| formula | symmetry | system | theory | remark | result |
|---|---|---|---|---|---|
| V2Mn3Au | P63/mmc | on the lattice of Nb2Mn3Au | DFT-HSE06 | - | density of states within about 0.4 eV of the Fermi level 0.694 states/eV per atom |
| Ni3Au4 | I4/mmm | spins alternating (100) planes | DFT-PBEsol | - | density of states within about 0.4 eV of the Fermi level 1.318 states/eV per atom; largest spin moment on one atom 0.000 μB; energy relative to the ferromagnetic start 9.74 meV per Ni atom |
| TiAu4Zn3 | Cmmm | - | DFT-r2SCAN | - | density of states within about 0.4 eV of the Fermi level 0.457 states/eV per atom |
| In2GaSb3 | C2/m | - | PBEsol+D3(BJ) | - | density of states within about 0.4 eV of the Fermi level 0.381 states/eV per atom |
| SmS2 | P21/c | - | DFT-PBEsol | - | density of states within about 0.4 eV of the Fermi level 2.354 states/eV per atom; spin polarisation near the Fermi level 94.46 %; largest spin moment on one atom 5.188 μB |
| Ta4W3Ru | Pmmm | - | DFT-r2SCAN | - | density of states within about 0.4 eV of the Fermi level 0.474 states/eV per atom |
| V9S8 | P1 | - | DFT (LDA) | - | density of states within about 0.4 eV of the Fermi level 0.633 states/eV per atom |
| Te3As4 | R-3m | +3% uniaxial strain along [0001] | rev-vdW-DF2 | doubtful: the k-mesh, or the interpolation on it, may be too coarse | density of states within about 0.4 eV of the Fermi level 0.216 states/eV per atom |